First-principles data

γ-Ti3O5, S_O center (site 1 of 3), substitution level 1/20 by OFR2 => density of states within about 0.4 eV of the Fermi level 0.685 states/eV per atom
Ni4RhTa (space group F-43m, cubic), neutral Rh_Ni center, supercell size: 24 atoms by MVS => density of states within about 0.4 eV of the Fermi level 1.080 states/eV per atom